At the DFT-HSE06 level, LiSrP (#62) shows a calculated band gap of 1.88 eV.

At the r2SCAN+rVV10 level, WOClF (#71) shows a width of the clear window above the lowest plasmon of 1.17 eV, a width of the hyperbolic range of photon energy of 2.63 eV, a chroma C* of 21, a lightness L* of 76, a redness a* of 4 and a yellowness b* of 21.